Simulation summary

## palladium dioxide (space group Pbcn)
r²SCAN results
net moment: 0.0 μB/atom

## B2N3Si (space group P-6)
r²SCAN results
net moment: 0.0 μB/atom

## Pt4Sn5 (space group P63/mmc)
BEEF-vdW results
net moment: 0.0 μB/atom

## 1T-cobalt ditelluride
r2SCAN+rVV10 results
net moment: 0.0 μB/atom